Calculated properties

vdW-DF-C09 run on SbGa3Se4S2 (Cm) finished: average electron effective mass = 0.55 m_e
DFT-LDA run on Sc2InAlN4 (P4mm) finished: V/N = 10.7 Å3/atom